| compound | space group | case | functional | remark | total magnetic moment per cell [μ_B] | highest spin magnetic moment among all atomic sites [μ_B] |
|---|---|---|---|---|---|---|
| cubic strontium titanium oxide | - | gadolinium replacing strontium, on 1 of 8 sublattice sites | DFT (PBEsol) | doubtful | 6.815 | 6.826 |
| rhombohedral CdAl₄As₄S | R3m | germanium replacing aluminum (site 3 of 4), on 1 of 16 sublattice sites | optB86b-vdW | doubtful: the moment doesn't fit the electron count, so bands are partly filled on this k-mesh | 0.634 | 0.102 |